First-principles data

At the r²SCAN level, a neutral Ni-on-Y antisite defect in trigonal Y₃IrNi₂Al₃ (P31m, no. 157) (27-atom supercell, referenced to the pure elements) shows a ΔE_f of 2.36 eV.
According to AM05, a neutral Hf monovacancy in tetragonal Hf₄CuS₈ (I4̄m2, no. 119) (26-atom supercell, referenced to the pure elements) (remark: doubtful: it includes the strain energy of another functional's geometry) has a ΔE_f of 6.11 eV.
According to GGA-PBEsol, a neutral Pb interstitial in BaPbOsO6 (P312) (27-atom cell, from the pure elements) has a ΔE_f of -0.19 eV.
According to r²SCAN, a neutral B interstitial in Ba4ScNb3O12 (Im-3m) (40-atom cell, from the pure elements) has a ΔE_f of 4.21 eV.